DFT results

| Crystal | System | Functional | Remark | Difference in gas-referenced transition-state energy between the covered and clean surfaces (covered − clean) [eV] |
|---|---|---|---|---|
| reaction AlH3(N(CH3)3)* → AlH2(N(CH3)3)* + H* on Al-terminated Al3Ta(110) precovered with 3.6 N(CH3)2 per nm² | surface cell area 1.4 nm² | RPBE//rev-vdW-DF2 | the layer rearranges into a higher form than its reference, and a lower one may exist; only an estimate, as no saddle converged; it binds differently on the clean surface; the clean surface's value is doubtful | 1.51 |